DFT results

Compound & Symmetry & Method & Result & measured \\
\hline
TaF5 & Cc & r2SCAN+rVV10 & E_f -3.42 eV/atom & TaF5 (C2/m): formation enthalpy -1902 kJ/mol, or -3.285 eV/atom (298 K) \\
Be(NH₃)₂Cl₂ & #14 & r2SCAN+rVV10 & mh* (16° from c*) 5.1 m0; valence-band hole effective mass at an angle of 16° to a 6.3 m0; effective mass of holes in the b direction 14 m0 & - \\
Ti5NbSn2 & I4/mmm & r²SCAN & net spin moment 0.30 μB per atom & - \\
intermetallic Ba₃Ag₃Al₈ & #71 & r²SCAN & CIELAB lightness L* 79; a* coordinate in CIELAB color space 2; b* value -3; metric chroma C*ab 4 & - \\
K2Ni2PuS4 & C2/m & r²SCAN & minimum nickel–sulfur bond distance d_min 2.28 Å; minimum plutonium–sulfur bond distance d_min 2.73 Å; minimum potassium–sulfur bond distance d_min 3.22 Å & - \\
Cu2Au4Ge & Cmmm & r²SCAN & unscreened free-carrier plasma energy ħω_p 5.85 eV; minimum principal-axis bare plasma energy ħω_p,min 4.73 eV; plasmonic FOM (−Re ε/Im ε) at 633 nm 0.78; solar energy absorption of an opaque layer 29 %; visible light transmission (VLT) through a 10 nm film 29 %; width of the energy range where the principal components of Re ε differ in sign 0.00 eV & - \\
cesium rubidium silver phosphide (Cs₃RbAg₂P₂) & #6 & HSE06 & calculated minimum direct energy gap 1.59 eV; calculated band gap with SOC 1.59 eV & - \\
La₂NSe & #166 & r²SCAN & interband ε2 at 0.5 eV 0.12; interband ε2 at 0.75 eV 12; interband ε2 at 1 eV 18; interband ε2 at 1.25 eV 7.6; interband ε2 at 1.5 eV 3.4; interband ε2 at 2 eV 1.3 & - \\
potassium neptunium hafnium selenide (K₂Np₂HfSe₆) & #12 & r2SCAN+rVV10 & electron effective mass mn* (density of states) 0.47 m0; effective DOS Nc (T = 300 K) 8e+18 per cm³; spacing of the two lowest conduction bands in the spin channel of the CBM 0.22 eV; absolute energy difference between the majority- and minority-spin conduction band edges 0.31 eV; effective hole mass 0.73 m0; hole density-of-states effective mass 0.91 m0 & - \\
HfCuGa & P63/mmc & r²SCAN & ħω_p 4.88 eV; rms Fermi velocity ⟨v_F²⟩^(1/2) 4.89 ×10⁵ m/s; ρλ 10.9 ×10⁻¹⁶ Ω m²; smallest intraband plasma frequency 4.78 eV; plasma frequency along the direction where it is highest 5.06 eV; electrical resistivity times electron mean free path (ρ·λ) for transport along the best axis 9.71 ×10⁻¹⁶ Ω m² & - \\
palladium bismuth phosphide (Pd₃Bi₂P) & #63 & r²SCAN & interband ε2 at 3 eV 12; interband ε2 at 5 eV 7.4 & - \\
CrVO3 & P1 & r2SCAN+U & Pugh's ratio B/G 2.22; longitudinal sound velocity 8.50 km/s; speed of sound (transverse waves) 4.51 km/s; Debye-averaged speed of sound 5.04 km/s; T_Debye 698 K; κ_min 2.1 W/(m K) & - \\
La₂(HPO₃)₃ & #62 & r²SCAN & Pugh's ratio B/G 2.44; longitudinal sound velocity 5.10 km/s; speed of sound (transverse waves) 2.63 km/s; Debye-averaged speed of sound 2.94 km/s; T_Debye 376 K; κ_min 1.1 W/(m K) & - \\
platinum vanadium selenide (Pt₃V₂Se₈) & #55 & r²SCAN & G-modulus 18.0 GPa; Young's modulus 46.0 GPa; Poisson's coefficient ν 0.28; mass density 7.66 g/cm³; bulk modulus −V(∂P/∂V) 31.8 GPa; universal anisotropy 3.9 & - \\
calcium copper beryllium phosphide (Ca₂CuBe₂P₃) & #194 & r²SCAN & ħω_p 0.47 eV; rms Fermi velocity ⟨v_F²⟩^(1/2) 1.95 ×10⁵ m/s; ρλ 489 ×10⁻¹⁶ Ω m²; smallest intraband plasma frequency 0.22 eV; plasma frequency along the direction where it is highest 0.55 eV; electrical resistivity times electron mean free path (ρ·λ) for transport along the best axis 365 ×10⁻¹⁶ Ω m² & - \\
intermetallic LaCuZn₃ & #194 & r²SCAN & E_f -0.26 eV/atom & - \\